Simulation summary

With DFT (PBE), we obtain for the (100) facet of rock-salt titanium carbide a molecular adsorption energy of H2 (PBE) of -0.07 eV and an E_ads(dissociated H2, adjacent fragments, PBE) of 0.69 eV.